DFT results

Formula	Functional	Charge state with the lowest formation energy at midgap EF [e]	Most positive stable charge state [e]	Lower end of the range of stable charges [e]
single C-for-S substitution in a freestanding 2H-MoS2 monolayer strained in plane to εxx = εyy = +2%	dielectric-dependent range-separated hybrid r²SCAN	0.00	0.00	-1
Zr on W's site beside O on Se's site in free-standing monolayer 2H-WSe2	HSE06 hybrid DFT	-1	0.00	-2